DFT results

According to r²SCAN+SOC, the (010) facet of Sc₂Te₃ in C2/m (18.2 Å thick film) has an ionisation energy of 4.79 eV. At the r2SCAN level, Pd₅Au₇ in C2/m shows a calculated band gap of 0.00 eV. According to PET-OMat-S (machine-learned potential), Zr₂Nb₂BiSb in Cmcm has a cell volume per atom of 22.1 Å^3/atom. According to r2SCAN, Ga2NbPO8 in P-4 has an electron effective mass of 1.97 m_0.